First-principles data

AlN(10-10), with one NH2 on each top Al and one H on each top N, reaction N-H* + N-AlEt2* → (N)2AlEt* + C2H6 (later ligand exchange; following N-H* + AlEt3 → N-AlEt2* + C2H6; the grafted Al is bonded to one N and one NH2 of the surface), 0.93 nm² cell by r2SCAN+rVV10 -> d(H–C) at the TS (bond formed) 1.39 Å, TS bond length of the N–H bond that is cleaved 1.38 Å, TS bond length of the Al–C bond that is cleaved 2.23 Å, lower bound on the TS imaginary frequency 1247 cm-1
bond scission of adsorbed C2H5 that gives CH3CH* and H* on molybdenum (110) by r2SCAN+rVV10//rev-vdW-DF2 (remark: not checked against measurements) -> reaction energy relative to isolated adsorbed species, without coadsorbate interactions -0.38 eV